First-principles data

Within DFT (PBEsol), SrGe7P10 (space group P1) is found to have a hydrogenic donor binding energy of 13.3 meV, an orbit radius of a donor electron in the hydrogenic model of 21.5 Å and an ε_static (point-charge screening) of 23.4.

Within r2SCAN meta-GGA, BaSm2O4 (space group Pnma) is found to have a hydrogenic donor binding energy of 36.01 meV, an orbit radius of a donor electron in the hydrogenic model of 9.4 Å and an ε_static (point-charge screening) of 20.8.

In₂Mg₃Se₆ (space group R3) was studied in r2SCAN+rVV10, where its hydrogenic donor binding energy equals 42.0 meV, its orbit radius of a donor electron in the hydrogenic model equals 20.4 Å and its ε_static (point-charge screening) equals 8.4.

Within r2SCAN meta-GGA, HgAg₂GeS₄ (space group Pc) is found to have a hydrogenic donor binding energy of 11.9 meV, an orbit radius of a donor electron in the hydrogenic model of 47.3 Å and an ε_static (point-charge screening) of 12.8.

Within r2SCAN meta-GGA, Zn₂MgS₃ (space group Fdd2) is found to have a hydrogenic donor binding energy of 57.5 meV, an orbit radius of a donor electron in the hydrogenic model of 16.2 Å and an ε_static (point-charge screening) of 7.8.

Within r2SCAN+rVV10, ZnCdSe₂ (space group P4̄m2) is found to have a hydrogenic donor binding energy of 16.5 meV, an orbit radius of a donor electron in the hydrogenic model of 44.8 Å and an ε_static (point-charge screening) of 9.7.

Within r2SCAN meta-GGA, beta-Ge₃N₄ (space group P6₃/m) is found to have a hydrogenic donor binding energy of 45.5 meV, an orbit radius of a donor electron in the hydrogenic model of 16.9 Å and an ε_static (point-charge screening) of 9.3.

Within DFT (PBEsol), Zn2AuAlS4 (space group I-42m) is found to have a hydrogenic donor binding energy of 23.2 meV, an orbit radius of a donor electron in the hydrogenic model of 30.7 Å and an ε_static (point-charge screening) of 10.1.